Simulation summary

V_O near the a-Al2O3/a-InGa3Zn2O8 interface, z = 2.6 Å into a-InGa3Zn2O8 (z = 0 at interface 1), bonding neighbors: 1 Ga, 2 Zn
functional: hybrid DFT (HSE06)
remark: one site in one model; a metastable level; the glass itself may hold the carrier; this method missed its lab check
E(+1/0) − E_V, with E_V of amorphous InGa3Zn2O8: 2.07 eV
E_c − E(+1/0), amorphous InGa3Zn2O8: 0.79 eV
E(+1/0) − E_V, with E_V of amorphous Al2O3: 1.82 eV
E_c − E(+1/0), amorphous Al2O3: 3.62 eV

polar orthorhombic (Pca21) Hf0.5Zr0.5O2 with Y on 3.12% of the cation sites, Ga on 3.12% of the cation sites and compensating vacancies on 1.56% of the O sites, stress-free, one quasi-random Hf15Zr15YGaO63 cell
functional: r2SCAN+rVV10
effective coordination of Ga atoms: 4.4
average bond length of Ga: 1.941 Å
effective coordination of O atoms: 3.4
average bond length of O: 2.132 Å

Si2ON2 (Cmc21), Be on Si's site
functional: DFT (r2SCAN)
nearest-neighbor Be-O distance (charge state 0): 1.55 Å
displacement of Be from the lattice site in charge state 0: 0.04 Å
nearest-neighbor Be-O distance (charge state -1): 1.57 Å
displacement of Be from the lattice site in charge state -1: 0.09 Å

H-covered Al(111) at a coverage of 7.3 H atoms/nm², starting from the clean surface, surface unit cell of 0.83 nm²
functional: r2SCAN+rVV10
remark: a rebuilt layer, which a real surface needn't reach
back-bond scission count per cell: 8

gas-phase reaction SeH(SiMe3) → SeH + SiMe3
functional: a collision-limit estimate on ωB97M(2)//PBE0-D3(BJ)
remark: not checked against measurements
log10 of the upper limit to the high-pressure-limit rate constant (s⁻¹) at 200 °C: -21.5
log10 of the upper limit to the high-pressure-limit rate constant (s⁻¹) at 300 °C: -14.8
log10 of the upper limit to the high-pressure-limit rate constant (s⁻¹) at 400 °C: -10.0

reaction Rh(acac)(cod)* → Rh(CH3C(O)CHC(CH2)O)(cod)* + H* on Rh(111) precovered with 5.1 H per nm², 1.57 nm² cell, acac: acetylacetonate, cod: 1,5-cyclooctadiene
functional: harmonic transition-state theory on optB88-vdW//rev-vdW-DF2
remark: the same calculation in rev-vdW-DF2 missed its lab check on clean surfaces' barriers; may be too fast, as any rise to the separated fragments isn't counted
base-10 logarithm of the forward reaction rate constant in s⁻¹ at 200 °C: 8.3
base-10 logarithm of the forward reaction rate constant in s⁻¹ at 300 °C: 9.1
base-10 logarithm of the forward reaction rate constant in s⁻¹ at 400 °C: 9.7

β-Si3N4 (#176), substitutional carbon impurity at the silicon site, charge +1, Cs symmetry, local vibrational mode: the 2nd highest of 2
functional: PBEsol at r2SCAN's lattice
harmonic frequency: 1205 1/cm

gas-phase reaction VH4 → VH3 + H
functional: a collision-limit estimate on ωB97M-V//PBE0-D3(BJ)
remark: not checked against measurements
log10 of the upper limit to the high-pressure-limit rate constant (s⁻¹) at 200 °C: -1.4
log10 of the upper limit to the high-pressure-limit rate constant (s⁻¹) at 300 °C: 1.7
log10 of the upper limit to the high-pressure-limit rate constant (s⁻¹) at 400 °C: 3.8

amorphous Al2O3 surface bearing 7.2 OH groups per nm², reaction O-H* + MoCp2H2 → O-MoH2(C5H5)* + CpH (MoCp2H2 = bis(cyclopentadienyl)dihydridomolybdenum) at a full inhibitor layer of acetylacetone (enol) (bound by Hacac + OH* → C5H7O2* + H2O; 3.6 per nm²), 1.11 nm² supercell, gas pressure 10 Pa
functional: transition-state theory on rev-vdW-DF2//r2SCAN+rVV10
remark: not checked against measurements; from a constrained structure, not a true saddle; one patch of a glass that a learned potential made; the slab has a lower form; with estimated vibrations
Arrhenius activation energy referenced to the adsorbed state at 250 °C: 4.87 eV
log10[k(250 °C)/s⁻¹] for the adsorbed precursor state reacting: -34.6
log10 of the reaction probability per impingement at T = 250 °C: -47.3

elementary step CH3C(C)CHC(CH3)CHO* + * → CH3C(C)CHC(CH3)CO* + H* on Ru(0001)
functional: rev-vdW-DF2
remark: this method missed its lab check
barrier height from the adsorbed reactant to the transition state: 0.13 eV

monoclinic Al7BN8 (#8), substitutional tantalum impurity at the boron site, ordered alloy
functional: r2SCAN with HSE06 band edges
zero-phonon line (ZPL) for hole capture at q = +1: 3.13 eV
reorganization energy for hole capture by the q = +1 defect: 0.81 eV
average phonon energy for hole capture in charge state +1: 82 meV
lower limit on the Huang–Rhys factor for hole capture by a center of charge +1: 9.9
ΔE_b (classical, nonradiative hole capture, q = +1): 1.65 eV
photoluminescence linewidth at 300 K for recombination of a valence-band hole with the defect in charge state +1: 0.63 eV

diamond-cubic Ge, titanium interstitial defect, lowest-energy configuration for each charge state
functional: DFT (r2SCAN)
defect relaxation volume in charge state +1 at E_F = E_VBM: 14.4 Å^3
trace of the relaxation volume tensor for q = +1, E_F at the CBM: 21.9 Å^3
biaxial strain coefficient of the formation energy ((001) plane, tensile strain positive) in charge state +1, Fermi energy at the valence-band maximum: -84 meV/%
strain sensitivity of the charged-state formation energy at the VBM, q = +1, uniaxial tensile stress along [110], signed per unit tensile strain: -41 meV/%

Cu (Fm-3m), intrinsic stacking fault on (111), under 3% compressive strain along the plane's normal, counting the work against that constant stress
functional: DFT (r2SCAN)
remark: not checked against measurements
fault energy per unit area: 61.7 mJ/m²

near-interface V_O, SiO2 on Si-strained Si0.75Ge0.25(110), within amorphous SiO2 at 2.6 Å from interface 2, bonded neighbors of site: 2 Si, E_F − E_V(Si0.75Ge0.25) = 0, vs. molecular O2
functional: HISS
remark: one site in one model; probably a metastable form; not checked against measurements
defect formation energy in charge state +2: 6.45 eV
defect formation energy in charge state +1: 7.15 eV

alpha-TeO2 (#92), copper interstitial defect, Δμ_i = 0 for all elements, relative to the elemental phases
functional: r2SCAN with HSE06 band edges
remark: a lower state may be missing; not checked against measurements
defect formation energy E^f for a mid-gap Fermi level: 1.24 eV
most stable charge state with the Fermi level at midgap: 1 e

splitting of a free SiFCl molecule into neutral SiF and Cl fragments
functional: B2GP-PLYP-D3(BJ)//ωB97X-D3(BJ)
remark: not checked against measurements
BDE at 0 K: 4.57 eV

Si(111), with one H on each top Si atom, etch step (*Si)GeF3 → *SiF + GeF2(g) (GeF2 leaving), 1.15 nm² cell
functional: HSE06-D3(BJ)//r2SCAN+rVV10
remark: its k-points omit Γ, so the gap may be too wide
calculated band gap of the thin slab before the reaction step, including surface states: 1.85 eV
position of the slab's highest filled level prior to reaction, with the vacuum level set to zero: -6.23 eV
E_LUMO − E_vac of the slab before reaction: -4.38 eV

reaction MoO2Br2(g) + 5/2 Si2H6(g) → MoSi2(s) + SiBr2(g) + 2 SiO(g) + 15/2 H2(g)
functional: RPBE//rev-vdW-DF2
remark: this method missed its lab check, putting depositions too far uphill
ΔE_elec of reaction: 1.76 eV
Gibbs free energy change at 200 °C for gaseous reactants and products each at 1 bar: -2.39 eV
Gibbs free energy change at 300 °C for gaseous reactants and products each at 1 bar: -3.17 eV
Gibbs free energy change at 400 °C for gaseous reactants and products each at 1 bar: -3.96 eV

the gas-phase dissociative electron attachment e⁻ + HfO(OH) → Hf(OH) + O⁻
functional: ωB97M-V//ωB97X-D3(BJ)
remark: not checked against measurements
0 K thermochemical threshold energy: 5.69 eV

amorphous fluorinated silicon oxide (SiOF) with 7 at.% fluorine (simulation cell Si36F8O68), one Kr atom, min.-energy site, 1 cell, d(center–nearest atom) = 3.35 Å in pristine glass, min. contact d(Kr···F) = 3.39 Å
functional: PBE0-D3(BJ) on r2SCAN+rVV10 geometries
remark: not checked against measurements; the glass is a bond-switching model
solution energy (relative to the free gas, negative if bound): -0.30 eV

interstitial O2 in an amorphous In–Ga–Zn oxide with atomic ratio In:Ga:Zn = 1:4:1, site adjoining a void, optimized at q = 0 to O2 of spin multiplicity 3, one O with a 2.44 Å bond to Zn, the other with no M–O bond
functional: DD-PBE0
remark: a learned potential made the glass; not checked against measurements, and a related check on crystals missed; one site in one model
effective electron–electron correlation energy U: -0.63 eV

bare Mo(110), reaction [C4H9S]* + Hf(NMe2)4 → NMe2* + [C4H9S]Hf(NMe2)3 (Hf(NMe2)4 = tetrakis(dimethylamido)hafnium) at a full inhibitor layer of butanethiol (bound by BuSH → C4H9S* + ½ H2; 5.9 per nm²), 1.54 nm² cell
functional: r2SCAN+rVV10
remark: not checked against measurements; an inhibitor lifts off the surface, over an unknown barrier; from a constrained structure, not a true saddle
energy of the transition state with respect to the separated reactants: 6.18 eV
activation barrier from the adsorbed state: 6.80 eV

gas-phase electron-impact dissociative ionization Si(SiH3)F2 + e⁻ → F⁺ + Si(SiH3)F + 2e⁻
functional: r2SCAN-D4//ωB97X-D3(BJ)
remark: not checked against measurements
0 K thermochemical threshold energy: 23.19 eV

monoclinic InGaZnO4 (#10), vacancy on the gallium sublattice, Ga and Zn ordered in rows, charge -2, spin 1/2, about Cs symmetry, nucleus: O with 2 Zn at 1.97 Å and 1 Ga at 2.15 Å, with the most spin
functional: PBEsol on HSE06 geometries
remark: this charge is never the stable one; a lower, rearranged state exists; the state is in doubt
¹⁷O isotropic hyperfine coupling constant: -19.7 MHz
anisotropic part b of the ¹⁷O hyperfine interaction (A∥ = a_iso + 2b): -76.6 MHz
¹⁷O quadrupolar coupling constant C_Q: -6.52 MHz
spin density integrated over the atom's Voronoi cell: 0.534 electrons

gas-phase reaction Hf(CH3O)(MeCp)2(CH3) + Si(OH)(NH2)3 → Hf(OSi(NH2)3)(CH3O)(MeCp)(CH3) + MeCpH, second reactant: a molecular model of a silanol on nitride; surface modeled: silicon nitride; MeCpH: 1-methylcyclopentadiene
functional: ωB97X-D3(BJ)
S(TS) − S(separated reactants) at 298 K and 1 bar on the singlet spin surface: -203.5 J/(mol K)
zero-point energy of the singlet transition state relative to the separated reactants: -11.1 kJ/mol

the gas-phase reaction InMe2(OiPr) → InMe2(OH) + propene
functional: ωB97M-V//PBE0-D3(BJ)
remark: not checked against measurements
enthalpy of activation at 298 K (one step): 250.3 kJ/mol
one-step activation free energy at 298 K and 1 bar: 248 kJ/mol
one-step activation free energy at 500 K and 1 bar: 247 kJ/mol
one-step activation free energy at 700 K and 1 bar: 245 kJ/mol

gas-phase dissociative electron attachment e⁻ + ZrCl3(acac) → ZrCl2(acac) + Cl⁻, acac: acetylacetonato
functional: B2GP-PLYP-D3(BJ)//ωB97X-D3(BJ)
remark: not checked against measurements
0 K thermochemical threshold energy: 0.79 eV

scission of surface-bound Ir(CH2CHCH2)2 into surface-bound Ir(CH2CHCH2) and CH2CHCH2 on Ir(111)
functional: rev-vdW-DF2
remark: this method puts whole depositions too far uphill
energy change of the surface reaction, each species adsorbed on its own: -0.17 eV

SnO2 (P42/mnm) with P on 4.17% of the Sn sites (1.1×10²¹ cm⁻³), periodic array of neutral dopants, at the undoped r2SCAN lattice, no spin-orbit coupling
functional: HSE06 on r2SCAN geometries
remark: not checked against measurements
doping-induced shift of the lowest VBM-derived level: -0.314 eV
share of the valence-band-edge spectral weight in the lowest split level: 9 %
dopant-induced energy shift of the second-lowest-lying state split from the valence-band edge: 0.108 eV
weight of the second-lowest split VBM level in the spectral function: 86 %

4H-SiC, defect pair of a substitutional arsenic impurity at the silicon site and a substitutional nitrogen impurity at the carbon site, 4H polytype, charge +1, spin 1/2, on the hexagonal site of C and the quasi-cubic site of Si, about Cs symmetry, nucleus: C with 3 Si at 1.88 to 1.90 Å and 1 As at 1.92 Å, 1.92 Å from the atom with the most spin
functional: hybrid DFT (HSE06)
isotropic ¹³C hyperfine coupling constant: 11.6 MHz
¹³C anisotropic hyperfine parameter b (A∥ = a + 2b): 6.04 MHz
spin density integrated over the atom's Voronoi cell: 0.059 electrons
integrated s spin density inside the atomic PAW sphere: 0.002 electrons
p-projected spin magnetization within the atom's PAW sphere: 0.025 electrons

transition state of the gas-phase reaction Al(CH3CH(CH3)O)(CH3)2 + SiH(OSiH3)3 → AlH(CH3CH(CH3)O)(CH3) + Si(CH3)(OSiH3)3, singlet path; second reactant: a molecular model of a hydride; surface modeled: silica
functional: ωB97X-D3(BJ)
forming Si–C bond length: 2.03 Å
forming-bond Si-C Mayer BO: 0.76

SiClCH3(a) → CH3(a) + SiCl(a) at the Si-terminated NiSi2(111) surface
functional: harmonic transition-state theory on RPBE//rev-vdW-DF2
base-10 logarithm of the forward reaction rate constant in s⁻¹ at 200 °C: -1.6
base-10 logarithm of the forward reaction rate constant in s⁻¹ at 300 °C: 0.9
base-10 logarithm of the forward reaction rate constant in s⁻¹ at 400 °C: 2.6
300 °C reverse rate constant per site at unit coverages, log10(k/s⁻¹): -0.5